formula; space group; system; theory; remark; result
HfZrVS6; Cm; freestanding sheet, layer count 1; DFT (LDA); -; "density of states N(E) averaged over approximately EF ± 0.2 eV 0.515 states/eV per atom; degree of spin polarisation around EF 98.94 %; largest local magnetic moment (spin contribution) 0.982 μB"
(100) cobalt monogermanide surface; Pnma; 13.4 Å slab; r2SCAN+rVV10; doubtful: the cells may be in different spin or electronic states, so their differences needn't come from the stated change; density of states N(E) averaged over approximately EF ± 0.2 eV 0.459 states/eV per atom
NiCuAl2; Fm-3m; (110) surface, 4.1 Å film; DFT-r2SCAN; -; density of states N(E) averaged over approximately EF ± 0.2 eV 0.323 states/eV per atom
WMn2Ga; P4/mmm; -; DFT-PBEsol; -; "density of states N(E) averaged over approximately EF ± 0.2 eV 0.895 states/eV per atom; mean Fermi velocity ⟨vF⟩ 2.021 10⁵ m/s; degree of spin polarisation around EF -49.23 %; Voigt–Reuss–Hill shear modulus 121.8 GPa; Young's modulus (Voigt–Reuss–Hill average) 313.3 GPa; elastic stiffness constant C11 411.0 GPa"
TaFeB4; P6/mmm; (11-20) surface, 6.2 Å film; r2SCAN+rVV10; doubtful: the cells may be in different spin or electronic states, so their differences needn't come from the stated change; density of states N(E) averaged over approximately EF ± 0.2 eV 0.337 states/eV per atom
ZrNb2Te6; C2/m; freestanding sheet, thickness of 2 layers; HLE17; doubtful: the cells may differ in a second way, such as a distortion that only some of them made, so their differences needn't come from the stated change; density of states N(E) averaged over approximately EF ± 0.2 eV 0.726 states/eV per atom
(100) IrPdZnSn surface; I-4m2; 12.4 Å slab; DFT (LDA); -; density of states N(E) averaged over approximately EF ± 0.2 eV 0.384 states/eV per atom
Li2CdSb; -; film with its surfaces parallel to the (110) planes, thickness ≈ 7 Å, Mg substituted for the outermost Cd; DFT-PBEsol; -; density of states N(E) averaged over approximately EF ± 0.2 eV 0.373 states/eV per atom